Task: estimate the DFT-r2SCAN result for monoclinic Sr2LuRuO6 [P2_1/c, monoclinic].
Answer: r.m.s. amplitude of vibration of strontium parallel to the a axis at 298 K 0.085 Å, rms displacement of Sr along the b axis at 298 K 0.089 Å, rms vibrational amplitude of strontium in the c direction at 298 K 0.086 Å, r.m.s. amplitude of vibration of lutetium parallel to the a axis at 298 K 0.060 Å, rms displacement of Lu along the b axis at 298 K 0.059 Å and rms vibrational amplitude of lutetium in the c direction at 298 K 0.061 Å

Q: What does r2SCAN + SOC give for holes in LiInSiO4 [Pnma]?
A: The thermopower at 600 K for a doping level of 1e+18 cm⁻³ is 809 uV/K, the thermopower at 600 K for a doping level of 1e+19 cm⁻³ is 611 uV/K, the thermopower at 600 K for a doping level of 1e+20 cm⁻³ is 412 uV/K and the thermopower at 600 K for a doping level of 1e+21 cm⁻³ is 216 uV/K.

Task: estimate the HSE06 + SOC result for conduction-band electrons in hexagonal LiMg(NH3)2(BH4)3 [P6_3/m, hexagonal].
Answer: thermopower at 900 K for a doping level of 1e+18 cm⁻³ -658 uV/K, thermopower at 900 K for a doping level of 1e+19 cm⁻³ -460 uV/K, thermopower at 900 K for a doping level of 1e+20 cm⁻³ -271 uV/K and thermopower at 900 K for a doping level of 1e+21 cm⁻³ -113 uV/K

Task: estimate the DFT-r2SCAN result for orthorhombic Hf2N2S [Immm, orthorhombic].
Answer: highest polar longitudinal optical phonon frequency 725 cm⁻¹

Q: What does DFT-r2SCAN give for rhombohedral Y3Pd4 [R-3, rhombohedral]?
A: The energy of the highest-frequency phonon mode is 22 meV.

Task: estimate the r2SCAN + SOC result for tetragonal Cd4BeSe5 [I-4, tetragonal].
Answer: intrinsic σ/τ along the a axis at 900 K 0.00087 ×10¹⁸ per Ω m s and ratio of c-axis electrical conductivity to relaxation time at 900 K without doping 0.00087 ×10¹⁸ per Ω m s

Q: What does DFT-r2SCAN give for Ca3ZnAl4O10 [Pca21]?
A: The Kurtz–Perry effective second-harmonic generation coefficient dKP is 0.05 pm/V, the maximum second-order NLO coefficient d for co-polarized fundamental and SH waves is 0.08 pm/V and the Miller δ is 0.007 pm/V.

Task: estimate the r2SCAN+rVV10 and r2SCAN result for monoclinic SnHPO3 [Cc, monoclinic] (remark: signs depend on the cell's orientation).
Answer: piezoelectric polarisation per unit strain, e31 0.32 C/m2, piezoelectric polarisation per unit strain, e32 0.34 C/m2, piezoelectric polarisation per unit strain, e33 0.66 C/m2 and piezoelectric polarisation per unit strain, e35 0.02 C/m2

Q: What does DFT-HSE06 give for monoclinic Ga2Si2O7 [C2/m, monoclinic]?
A: The ε∞ is 3.12, the optical refractive index is 1.77, the double refraction is 0.061, the reflectance R (hν < Eg) is 0.077 and the optical polarizability is 11.3 Å³ per formula unit.

Q: What does r2SCAN+rVV10 give for monoclinic AgCrP2S6 [P2/c, monoclinic]?
A: The average phonon frequency of the Ag atoms is 54 cm⁻¹, the average phonon frequency of the Cr atoms is 228 cm⁻¹, the average phonon frequency of the P atoms is 408 cm⁻¹ and the average phonon frequency of the S atoms is 256 cm⁻¹.

Q: What does DFT-r2SCAN give for orthorhombic La2AgGaS5 [Cmc2_1, orthorhombic]?
A: The r.m.s. amplitude of vibration of gallium parallel to the a axis at 298 K is 0.086 Å, the rms displacement of Ga along the b axis at 298 K is 0.111 Å, the rms vibrational amplitude of gallium in the c direction at 298 K is 0.089 Å, the r.m.s. amplitude of vibration of sulfur parallel to the a axis at 298 K is 0.095 Å, the rms displacement of S along the b axis at 298 K is 0.103 Å and the rms vibrational amplitude of sulfur in the c direction at 298 K is 0.098 Å.

Q: What does DFT-r2SCAN give for monoclinic CuTaO3 [C2/m, monoclinic] (600 K)?
A: The Λ_median of heat-carrying phonons is 16 nm, the median heat-carrier speed is 2.2 km/s and the median lifetime of the phonons responsible for heat conduction is 7.2 ps.

Q: What does HSE06 + SOC give for mobile holes (h⁺) in rhombohedral KAsF6 [R-3, rhombohedral] (remark: The holes are so heavy that they may hop rather than move in bands, which the calculation assumes)?
A: The maximum power factor per unit relaxation time (PF/τ) at 300 K is 8.1 ×10¹⁰ W/(m K² s), the maximum power factor per unit relaxation time (PF/τ) at 600 K is 9.9 ×10¹⁰ W/(m K² s) and the maximum power factor per unit relaxation time (PF/τ) at 900 K is 9.7 ×10¹⁰ W/(m K² s).

Task: estimate the DFT-r2SCAN result for moganite (SiO2) [C2/c].
Answer: r.m.s. amplitude of vibration of silicon parallel to the a axis at 298 K 0.076 Å, rms displacement of Si along the b axis at 298 K 0.080 Å, rms vibrational amplitude of silicon in the c direction at 298 K 0.078 Å, r.m.s. amplitude of vibration of oxygen parallel to the a axis at 298 K 0.105 Å, rms displacement of O along the b axis at 298 K 0.107 Å and rms vibrational amplitude of oxygen in the c direction at 298 K 0.108 Å

Task: estimate the r2SCAN+U result for Mg14ZnMnO16 [Pmmm].
Answer: one-dimensional rms displacement of Mg atoms at 298 K 0.064 Å, one-dimensional rms displacement of Zn atoms at 298 K 0.066 Å, one-dimensional rms displacement of Mn atoms at 298 K 0.062 Å and one-dimensional rms displacement of O atoms at 298 K 0.064 Å

Q: What does DFT-r2SCAN give for tetragonal Y2O2(SeO4) [I4_1/acd, tetragonal]?
A: The rms vibrational amplitude of yttrium in the c direction at 298 K is 0.067 Å, the u_rms,⊥c(Y, 298 K) is 0.066 Å, the rms vibrational amplitude of selenium in the c direction at 298 K is 0.055 Å, the u_rms,⊥c(Se, 298 K) is 0.073 Å, the rms vibrational amplitude of oxygen in the c direction at 298 K is 0.083 Å and the u_rms,⊥c(O, 298 K) is 0.088 Å.

Q: What does r2SCAN+U give for monoclinic BaTiF5 [C2/c, monoclinic]?
A: The lattice vibrational free energy at 50 K is 43 meV per atom, the lattice vibrational free energy at 100 K is 40 meV per atom, the lattice vibrational free energy at 200 K is 23 meV per atom, the lattice vibrational free energy at 298 K is -4 meV per atom, the lattice vibrational free energy at 600 K is -125 meV per atom and the lattice vibrational free energy at 1000 K is -344 meV per atom.

Q: What does DFT-r2SCAN give for B2 ErZn [Pm-3m, cubic]?
A: The average phonon frequency of the Er atoms is 88 cm⁻¹ and the average phonon frequency of the Zn atoms is 113 cm⁻¹.

Q: What does DFT-r2SCAN give for orthorhombic Nd3SbO7 [Cmcm, orthorhombic]?
A: The r.m.s. amplitude of vibration of neodymium parallel to the a axis at 298 K is 0.100 Å, the rms displacement of Nd along the b axis at 298 K is 0.068 Å, the rms vibrational amplitude of neodymium in the c direction at 298 K is 0.065 Å, the r.m.s. amplitude of vibration of antimony parallel to the a axis at 298 K is 0.056 Å, the rms displacement of Sb along the b axis at 298 K is 0.052 Å and the rms vibrational amplitude of antimony in the c direction at 298 K is 0.050 Å.

Q: What does r2SCAN+rVV10 and r2SCAN give for AgNO2 [Imm2]?
A: The frequency of the most intense Raman mode is 1317 cm⁻¹, the percent area of the most intense Raman band is 73, the scattering efficiency of the most intense Raman band is 1700 ×10⁻⁹ per cm per sr, the total Raman scattering efficiency S is 2300 ×10⁻⁹ per cm per sr and the Tr(ε∞)/3 is 4.15.

Q: What does r2SCAN + SOC give for conduction-band electrons in tetragonal AgAlSnTe4 [I-4, tetragonal] (remark: The undoped crystal's own electrons and holes change the coefficient by 10 μV/K or more up to 10¹⁹ per cm³ at 900 K, and the second set's often at heavier doping and lower temperature too. Those values hang on the gap, and on giving electrons and holes the same relaxation time. r2SCAN usually makes a gap too narrow. HSE06 gives these bands a gap of 0.96 eV)?
A: The maximum power factor per unit relaxation time (PF/τ) at 300 K is 4.7 ×10¹⁰ W/(m K² s), the maximum power factor per unit relaxation time (PF/τ) at 600 K is 13 ×10¹⁰ W/(m K² s) and the maximum power factor per unit relaxation time (PF/τ) at 900 K is 21 ×10¹⁰ W/(m K² s).

Q: What does DFT-r2SCAN give for orthorhombic Ca2BiTaO6 [Cmc2_1, orthorhombic]?
A: The average on-site harmonic force constant for calcium is 122 N/m, the average on-site harmonic force constant for bismuth is 231 N/m, the average on-site harmonic force constant for tantalum is 831 N/m and the average on-site harmonic force constant for oxygen is 199 N/m.

Task: estimate the r2SCAN + SOC result for orthorhombic LaTe2 [Pma2, orthorhombic] (remark: The undoped crystal's own electrons and holes change the coefficient by 10 μV/K or more up to 10²⁰ per cm³ at 300 K, up to 10²⁰ at 600 K and up to 10²⁰ at 900 K, and the second set's often at heavier doping and lower temperature too. Those values hang on the overlap, and on giving electrons and holes the same relaxation time. r2SCAN can close a real gap. HSE06 gives these bands no gap).
Answer: intrinsic conductivity normalised by the relaxation time τ at 300 K 22 ×10¹⁸ per Ω m s, intrinsic conductivity normalised by the relaxation time τ at 600 K 36 ×10¹⁸ per Ω m s and intrinsic conductivity normalised by the relaxation time τ at 900 K 50 ×10¹⁸ per Ω m s

Task: estimate the DFT-HSE06 result for Ti3TeO8 [P1].
Answer: ε∞ 3.32, optical refractive index 1.82, double refraction 0.206, reflectance R (hν < Eg) 0.085 and optical polarizability 22.7 Å³ per formula unit